Simulation summary

Crystal	Space group	Case	Functional	Remark	Result	observed
ScBAs$_2$	No. 38	-	DFT-LDA	-	DOS within ~0.4 eV of E$_F$ 0.254 states/eV per atom	-
ordered CdSe$_{0.25}$Te$_{0.75}$	No. 25	(100) biaxial strain, ε = -4.5%	DFT (r2SCAN)	doubtful	strain energy per atom 29.53 meV/atom	-
ordered Sn$_{0.75}$Si$_{0.25}$Se$_2$	No. 164	(0001) biaxial strain, ε = -2.25%	PET-MAD-S 1.6+D3(BJ) (machine-learned potential)	-	mean atomic volume 24.3 Å^3/atom	-
KNaCl2	P-3m1	+1.5% biaxial strain in the (0001) plane	DFT (PBE)	-	cell length a 4.226 angstrom; c 7.273 angstrom; crystallographic density D$_x$ 1.963 g/cm3; mean nearest-neighbour distance 2.990 angstrom; minimum first-shell distance around K 3.160 angstrom; d$_{max}$ from K to its first coordination shell 3.160 angstrom	unstrained Na0.5K0.5Cl (alloy, Fm-3m): density = 2.0538 g/cm³ (X-ray density from lattice constant)